First-principles data

compound	space group	case	theory	result
Sr2PtCu3Ge4	C222	Al substituting for Ge (site 3 of 3), 1 in 12	MACE-MPA-0 (machine-learned potential)	ΔE_sub 0.1 eV
CaPdAuGa2	P4/nmm	(100) surface, 8.4 Å film	PBEsol	E_surf 1.1 J/m^2
tetragonal MnIrPt2	P4/mmm	-	OFR2	density of states within about 0.4 eV of the Fermi energy 0.858 states/eV per atom; maximum local spin moment 3.668 Bohr magnetons
BaSr2Pd	Cmcm	-	r²SCAN	volume per atom 42 Å³/atom